Simulation summary

With HSE06, we obtain for YSc2GaN4 in P1 (Cm order with 46% unlike pairs) a volume of 12 Å³ per atom.
Calculations on rubidium dibromoiodate in R-3m (-1.2% uniaxial strain along [0001]) with HSE06 yield a volume of 56 Å³ per atom.